We ran r2SCAN meta-GGA on Mo$_2$RhPt [Pmm2] and found that its unscreened plasma frequency is 5.93 eV, its RMS Fermi velocity is 6.14 ×10⁵ m/s, its ρλ is 8.76 ×10⁻¹⁶ Ω m², its smallest principal plasma frequency is 4.82 eV, its maximum plasma frequency is 6.99 eV and its ρ × λ (best axis) is 6.61 ×10⁻¹⁶ Ω m².

When MnPdCl6 [P-31m] is calculated with r2SCAN+U+rVV10, the absolute value of eQV_zz/h at the chlorine nucleus is 51.1 MHz and the position of the highest-frequency peak in the chlorine NQR spectrum is 26.3 MHz.

We ran r2SCAN meta-GGA on MgPdZnGa$_2$ [P2$_1$/m] and found that its C$_{abs}$/V of a small sphere in water (400–700 nm) is 10 μm²/μm³ and its C$_{abs}$/V of a small sphere in water (700–1350 nm) is 3.7 μm²/μm³.

We ran r2SCAN+U+rVV10 on Cd2VCl6 [R-3] and found that its calculated direct band gap is 2.36 eV.

When TiMoC$_2$ [R$\bar{3}$m] is calculated with r2SCAN meta-GGA, the bulk elastic modulus is 310 GPa.

We ran r2SCAN meta-GGA on Pd$_8$Pt$_2$Sn [C2/m] and found that its unscreened plasma frequency is 3.86 eV, its RMS Fermi velocity is 2.79 ×10⁵ m/s, its ρλ is 11.4 ×10⁻¹⁶ Ω m², its smallest principal plasma frequency is 3.55 eV, its maximum plasma frequency is 4.05 eV and its ρ × λ (best axis) is 10.4 ×10⁻¹⁶ Ω m².

When ScNi [Cmcm] is calculated with r2SCAN meta-GGA, the absolute value of eQV_zz/h at the nickel nucleus is 16.7 MHz and the position of the highest-frequency peak in the nickel NQR spectrum is 8.43 MHz.

When Pd$_5$TlAs [P4/mmm] is calculated with r2SCAN meta-GGA, the As 4s electron count per atom (filled states) is 1.5, the barycentre of the filled part of the As 4s band referenced to the Fermi energy is -12.51 eV, the As 4p electron count per atom (filled states) is 3.4 and the barycentre of the filled part of the As 4p band referenced to the Fermi energy is -4.96 eV.

When Cs$_2$CuCl$_5$ [I4mm] is calculated with r2SCAN+rVV10, the splitting of the top two valence bands is 0.33 eV.

We ran r2SCAN meta-GGA on Ca$_2$Ir$_2$In [C2/c] and found that its unscreened plasma frequency is 2.66 eV, its RMS Fermi velocity is 3.31 ×10⁵ m/s, its ρλ is 25.6 ×10⁻¹⁶ Ω m², its smallest principal plasma frequency is 2.15 eV, its maximum plasma frequency is 3.16 eV and its ρ × λ (best axis) is 20.0 ×10⁻¹⁶ Ω m².

We ran r2SCAN meta-GGA on CaWON$_2$ [P1] and found that its nearest-neighbour bond length d(W–N) is 1.77 Å, its nearest-neighbour bond length d(W–O) is 1.93 Å and its nearest-neighbour bond length d(Ca–O) is 2.31 Å.

When Cu$_2$Cr$_3$TaS$_8$ [R$\bar{3}$m] is calculated with r2SCAN meta-GGA, the normalized volume derivative of the magnetic moment, (V/M)(dM/dV) is 0.44 and the B is 96.5 GPa.

We ran r2SCAN meta-GGA on NiRuSe$_4$ [P2$_1$/c] and found that its Néel temperature T$_N$ is 178 K, its magnetic transition temperature (MFA) is 239 K, its paramagnetic Curie temperature θ$_p$ is -149 K, its energy width of the spin-wave spectrum is 83 meV, its maximum spin-wave velocity is 35 km s⁻¹ and its spin-wave velocity along the slowest direction is 23 km s⁻¹.

When Sr2RuIrO6 [R-3] is calculated with HSE06 hybrid DFT, the calculated electronic band gap is 0.68 eV.

When Ba$_2$ZnGe$_2$OS$_6$ [P$\bar{4}$2$_1$m] is calculated with r2SCAN meta-GGA, the m$_e$* is 0.31 m_0.

We ran r2SCAN meta-GGA on CaY$_2$Ni$_4$In$_2$ [C2/m] and found that its bandwidth of hyperbolic dispersion is 0.00 eV and its average interband contribution to Im(ε) in the 800–2500 nm range is 37.

We ran r2SCAN+rVV10 on Rb$_2$KTlI$_4$ [P2/m] and found that its mean Bader atomic volume of rubidium is 30.4 Å^3, its mean Bader atomic volume of potassium is 23.1 Å^3, its mean Bader atomic volume of thallium is 34.7 Å^3 and its mean Bader atomic volume of iodine is 60.7 Å^3.

When K$_2$W(O$_2$)$_4$ [R$\bar{3}$c] is calculated with r2SCAN shifted to the HSE06 gap, the photon energy at which the direct absorption coefficient reaches 1 μm⁻¹ is 4.38 eV, the calculated optical absorption onset relative to E$_g$ is 0.09 eV, the photon energy at which the direct absorption coefficient reaches 10 μm⁻¹ is 4.54 eV, the direct-transition absorption coefficient α(589 nm) is 0.00 per μm and the maximum theoretical PV efficiency for a 0.5-micrometer-thick absorber (direct absorption only) is 0.0 %.

When Ca2Pd3GeSi4 [P-4m2] is calculated with r2SCAN meta-GGA, the volume is 17.6 Å³/atom.

When SrGeSe$_2$ [C2/c] is calculated with r2SCAN+rVV10, the absolute value of eQV_zz/h at the germanium nucleus is 50.6 MHz, the position of the highest-frequency peak in the germanium NQR spectrum is 8.31 MHz, the electric field gradient (EFG) V$_{zz}$ at selenium nuclei is 16.6 ×10²¹ V/m² and the η$_Q$(Se) is 0.80.

We ran r2SCAN meta-GGA on Ba3Pd2Sn2 [Pbcm] and found that its average Ba Bader charge is 1.16 e, its average Pd Bader charge is -0.90 e and its average Sn Bader charge is -0.84 e.

When IrCuGa$_4$ [I4$_1$/amd] is calculated with r2SCAN meta-GGA, the position of the reflectivity dip is 440 nm and the reflectance R(λ$_{dip}$) is 49 %.

We ran r2SCAN meta-GGA on MgZnAl$_3$ [P2$_1$/m] and found that its stiffness coefficient c$_{44}$ is 25.8 GPa, its stiffness coefficient c$_{55}$ is 18.6 GPa, its stiffness coefficient c$_{66}$ is 9.8 GPa, its stiffness coefficient c$_{15}$ is -12.3 GPa, its stiffness coefficient c$_{25}$ is -2.7 GPa and its stiffness coefficient c$_{35}$ is 0.8 GPa.

When Lu4Zr3O12 [P-1] is calculated with r2SCAN meta-GGA, the Lu 5d electron count per atom (filled states) is 1.2, the DOS-weighted average of E − E$_{VBM}$ over occupied Lu 5d states is -2.66 eV, the Lu 4f electron count per atom (filled states) is 14, the DOS-weighted average of E − E$_{VBM}$ over occupied Lu 4f states is -1.46 eV, the Zr 4d electron count per atom (filled states) is 1.7 and the DOS-weighted average of E − E$_{VBM}$ over occupied Zr 4d states is -3.08 eV.